Calculated properties

Formula, Symmetry, System, Method, Remark, Result
gas-phase oxidative addition Ir(EtCp)(CO) + H2O → IrH(EtCp)(OH)(CO), -, -, ωB97X-D3(BJ), -, standard entropy of activation at 298 K (p° = 1 bar) on the triplet surface with respect to infinitely separated reactants -142.8 J/(mol K); ΔZPVE from separated reactants to the transition state on the triplet PES -6.4 kJ/mol
Ti substituting for Si at the (111) twin boundary in MnP-type NiSi, -, one solute atom per 1.14 nm², DFT-PBEsol, not checked against measurements, impurity segregation energy at the most favourable site with respect to a substitutional lattice site in bulk NiSi (negative = exothermic) -0.46 eV
cubic yttrium oxide, -, "O_i center, q = 0, point group C1", HSE06 at r2SCAN's lattice, -, O-O bond distance at the defect site 1.445 Å
orthorhombic titanium disilicide, "Cmcm, No. 63", "vacancy-mediated migration of Ag, Si-site substitution plus Si vacancy, a < c < b cell convention", DFT-r2SCAN, not checked against measurements; activation energies built on it missed their lab check, "E_m along [100] 0.84 eV; upper limit of the migration energy within the (010) plane 0.87 eV; upper bound on the migration barrier for three-dimensional diffusion 2.30 eV; highest saddle-point energy for solute jumps, relative to the most stable solute–vacancy pair 0.77 eV"
cubic scandium oxide, "Ia-3, No. 206", "Ca_i center, ground-state configuration along the migration path", DFT-PBEsol, not checked against measurements, "lowest principal elastic dipole moment at charge +2 and E_F = E_v (positive sign: defect expands the lattice) 15.2 eV; intermediate principal value of the elastic dipole tensor (positive = expansive) for charge state +2, Fermi level at the VBM 15.8 eV; P_1 in the +2 charge state for E_F = E_v (elastic dipole principal values ordered P_1 ≥ P_2 ≥ P_3, positive for dilatation of the crystal) 15.8 eV"
HCl-mediated Ga–N bond scission in the GaN model cluster GaCl2(H2O)-NHGa(OH)2(H2O) in water, -, "extra explicit H2O: 3, etchant: 1 mol/L, preassociated, pathway: metal binds incoming ligand first", r2SCAN-D4/SMD//B3LYP-D4, "this method missed its lab check; the change with temperature is unreliable; the metal has fewer neighbors than in many solids, so may react far more easily than its film; the metal may hold too few waters; ωB97M-V's barriers on metals are below measured ones; forms with a further bridge, which can be much lower, were left out", log10 of the per-bond transition state theory rate in s⁻¹ at 80 °C with 1 M preformed etchant complex 3.0
bare (0001)-oriented slab of hexagonal La2O3, -, "O atom (bonded to H and C, and to La of the surface) of intact adsorbed acetic acid, surface coverage 0.83 nm⁻²", r2SCAN ΔSCF on r2SCAN+rVV10 geometries, "its lab check passed, but had no case like this; the substrate's O line converged slowly; at best metastable, as a reacted form is lower; a little less sure, as it converged slowly", binding energy offset of the oxygen 1s photoemission peak from the substrate's own peak 3.81 eV; relaxation contribution to the O 1s chemical shift with respect to the substrate peak 1.74 eV
gaseous HfF4(OH2), -, name: aquatetrafluorohafnium, binary-encounter-Bethe (BEB) theory on G0W0 levels//ωB97X-D3(BJ), not checked against measurements, total ionisation cross section σ_ion for 15 eV electrons 0.0720 Å²; total ionisation cross section σ_ion for 20 eV electrons 1.83 Å²; total ionisation cross section σ_ion for 30 eV electrons 5.05 Å²; total ionisation cross section σ_ion for 50 eV electrons 8.52 Å²; total ionisation cross section σ_ion for 70 eV electrons 10.0 Å²; total ionisation cross section σ_ion for 100 eV electrons 10.7 Å²
Al(CH3)2Cl* → Al(CH3)Cl* + CH3* on acac-precovered (2.4 nm⁻²) Al/Ni-terminated NiAl(110), -, "1.64 nm² cell, acac: acetylacetonate", harmonic transition-state theory on rev-vdW-DF2, "this method missed its lab check on clean surfaces' barriers; the saddle has no imaginary mode on a rigid slab; may be too fast, as any rise to the separated fragments isn't counted", "log10 of the forward rate constant in s⁻¹ at 200 °C 6.9; log10 of the forward rate constant in s⁻¹ at 300 °C 7.9; log10 of the forward rate constant in s⁻¹ at 400 °C 8.6; log10 of the reactive sticking probability at 300 °C, assuming no blocking by the layer -1.6"
cubic aluminum arsenide, "F-43m, No. 216", "As substituting for Al at the As-core 60° perfect dislocation, Burgers vector 1/2⟨110⟩, line along ⟨110⟩, glide plane (111), core structure: glide set, with a 5/7 ring and a single period, one defect per 16.1 Å of line", DFT-r2SCAN, not checked against measurements, bulk defect level (+2/+1) above E_v 0.39 eV; bulk defect level (+1/0) above E_v 0.87 eV
rock salt AlN with C on 2.08% of the anion sites and O on 2.08% of the anion sites, -, "variable-cell relaxation to zero stress, Al48CN46O supercell", DFT-PBEsol, the same calculation in r2SCAN+rVV10 missed its lab check, relative energy (wurtzite phase = 0) 204.3 meV per formula unit
excess argon atom in a-Ta4N5, -, ensemble average over cells, DFT-r2SCAN, "not checked against measurements; a cell of the glass isn't fully settled; the settled glass's own saddles weren't calculated, which makes the barrier unsure; leaves out a cell with no converged saddle; a learned potential made the glass", zero-point correction to the activation energy of permeation (from Ar gas) 0.04 eV
α-Al2O3, R-3c, "Mg on Al's site next to Si on Al's site, charge -1, spin 1/2, about C1 symmetry, nucleus: O with 3 Al at 1.79 to 1.92 Å, 2.32 Å from the atom with the most spin", r2SCAN on HSE06 geometries, this charge is never the stable one; in a test radical the isotropic part was over 25% off the all-electron value, isotropic ¹⁷O hyperfine constant A_iso -97.1 MHz; ¹⁷O anisotropic hfi parameter (A∥ − a)/2 -11.1 MHz
thermal ALD of copper on copper (111) from the amidinate precursor [Cu(iPr-amd)]2 with (CH3)3CNH2 as the second reactant, -, "doses: 10 Pa for 2 s then 100 Pa for 10 s, with 5 s purges, iPr-amd: N,N'-diisopropylacetamidinate", a mean-field microkinetic model on RPBE//rev-vdW-DF2 (worse than guessing on published processes), "this model missed its lab check; the precursor already loosens a ligand as it lands; the model has no sink for the precursor's carbon, so any that stays limits growth; no growth of Cu, with solid C favoured; that may be false, as this functional puts deposition too far uphill", net growth per cycle of copper at a deposition temperature of 400 °C 0.00 atoms/nm²
monoclinic ZrO2, P21/c, "Cl on O's site next to Mg on Zr's site, charge -2, spin 1/2, on the O site with 3 Zr at a mean 2.09 Å, about C1 symmetry, nucleus: Zr with 6 O at 2.12 to 2.29 Å and 1 Cl at 2.48 Å, with the most spin", r2SCAN on HSE06 geometries, "hardly checked against measurements for such a metal; the orbital term is left out, and may be large; the isotropic part lacks core polarization; in a test radical the isotropic part was over 25% off the all-electron value", ⁹¹Zr anisotropic hyperfine coupling constant b (A∥ = a + 2b) -8.84 MHz
(01-12) GaF3 at the fivefold site, -, "reaction Ga(tfac)2* + F* + Htfac(g) → Ga(tfac)3* + HF(g) (tfac = trifluoroacetylacetonate) at a top Ga atom (originally bonded to 5 F), 2.01 nm^2 surface supercell", HSE06-D3(BJ)//r2SCAN+rVV10, not checked against measurements; a state may be metastable, ligand-uptake reaction energy 1.08 eV
amorphous indium-zinc oxide (1:3 In:Zn), -, "In atom (bonded to 5 O at 2.10 to 2.20 Å), pristine structure from quench run 6", HSE06 on r2SCAN geometries, "such values missed their lab check, which had only other elements; a learned potential made the glass", ¹¹⁵In nuclear quadrupole coupling constant (C_Q) -125 MHz
the aqueous cleavage of the Al-O bond of Al(OH)2(H2O)-OSi(OH)3 (a cluster model of a silicate of Al) by H2O2 (keeping its O-O bond), -, "3 further explicit waters, etchant at 1 mol/L, a path on which the metal first binds the new group", ωB97M-V/C-PCM//B3LYP-D4, "this method missed its lab check; the change with temperature is unreliable; the metal has fewer neighbors than in many solids, so may react far more easily than its film; the metal may hold too few waters; ωB97M-V's barriers on metals are below measured ones; forms with a further bridge, which can be much lower, were left out", "log10 k (Eyring, per bond, k in s⁻¹, 80 °C, 1 M etchant) 5.4"
β-Si3N4(0001) with 6.0 NH2/nm² and 6.0 NH/nm², -, "band of the C-N stretch of N bonded to C and Mo (mixed with the rock of CH3 bonded to C; skeletal bend at C bonded to three C and N; the lower in wavenumber of 2 such; one mode per cell) at the reacting site after the step N-H* + Mo(NtBu)2(NMe2)2 → N-Mo(NtBu)2(NMe2)* + HNMe2, supercell cross-section 1.5 nm²", DFT-PBEsol, not checked against measurements; the product may have lower forms, IR band intensity per simulation cell (electric field along the surface normal) 1.6 km/mol
RuAl, Pm-3m, "dissolved Y, rich limits set by the pure elements or spontaneous vacancies, ignoring other compounds", PBEsol on r2SCAN geometries, the same calculation in r2SCAN missed its lab check; this route is in doubt, "Q (V_Ru mechanism, equilibrium, Ru-rich, from the most stable site) 4.75 eV; equilibrium activation energy for diffusion by the Al vacancy mechanism, relative to its most stable site (Ru-rich limit) 5.55 eV; equilibrium activation energy for diffusion by the Ru vacancy mechanism, relative to its most stable site (Al-rich limit) 2.53 eV; Q (V_Al mechanism, equilibrium, Al-rich, from the most stable site) 8.34 eV"
cubic zirconium carbide, "Fm-3m, No. 225", "Sc_Zr center, chemical-potential range limited by precipitation of the pure elements or by vacancies forming spontaneously, without other compounds as competing phases", optB86b-vdW on r2SCAN geometries, not checked against measurements, heat of solution of bulk scandium at the Zr-rich limit 0.14 eV; heat of solution of bulk scandium at the C-rich limit -1.05 eV
AlH3(N(CH3)3) adsorbed on Al-terminated Al3Ti(110) precovered with 6.4 I per nm², -, cell cross-section 1.4 nm^2, RPBE//rev-vdW-DF2, the same calculation in rev-vdW-DF2 missed its lab check on clean surfaces; an adsorbed state may be short-lived; the layer has a lower arrangement that the search missed, adsorption energy E_ads (negative = bound) 0.26 eV
germanium-I, -, "(C_Ge–V_Ge) defect complex, at the measured lattice, charge -3, spin 1/2, about Cs symmetry, nucleus: Ge with 1 C at 1.99 Å and 3 Ge at 2.49 to 2.51 Å, 1.99 Å from the atom with the most spin, mean of 3 alike", DD-PBE0 on HSE06 geometries, -, net spin within the atom's Voronoi cell -0.002 electrons
"amorphous Si2N2O terminated with 1.7 NH2, 3.4 OH and 3.4 NH groups per nm²", -, "etch step (*N)(*O)2Si(NH2) + HF(g) → (*N)(*O)SiF(NH2) + *OH (HF breaking the Si-O back bond, with a neighbouring group of the surface as the proton's relay), Si center, neighbors before reaction O (1.63 Å), O (1.64 Å), N (1.71 Å) and N (1.72 Å), scission of the 1.63 Å bond, 1.18 nm² cell", HSE06-D3(BJ)//r2SCAN+rVV10, "not checked against measurements; its edge-sharing tetrahedra may be unusually reactive; one patch of a glass that a learned potential made; one site of one small amorphous model; the surface is metastable, as it has a lower form", product energy minus the sum of the isolated reactant energies -0.21 eV